We ran GGA-PBEsol on Li2MgCoN2 (R3m) (remark: not the ground state) and found that its elastic-constant Debye temperature T_D is 725.6 K.
We ran GGA-PBEsol on Sr4SiGe3 (Cm) and found that its elastic-constant Debye temperature T_D is 282.7 K.
When LuGeSi (Cmcm) is calculated with r²SCAN, the elastic-constant Debye temperature T_D is 336.9 K.
When Ir2Ni (Cmcm) is calculated with r²SCAN, the elastic-constant Debye temperature T_D is 414.9 K.
When Sc6GeTe3Se2 (C2/m) is calculated with GGA-PBEsol, the elastic-constant Debye temperature T_D is 338.7 K.
When NbAu2 (P6/mmm) is calculated with r²SCAN, the elastic-constant Debye temperature T_D is 273.8 K.
When Ta3Mo4 (R3m) is calculated with EAM (force field), the elastic-constant Debye temperature T_D is 352.8 K.
When Al5N3As2 (C2) is calculated with SevenNet-0 (machine-learned potential), the elastic-constant Debye temperature T_D is 471.4 K.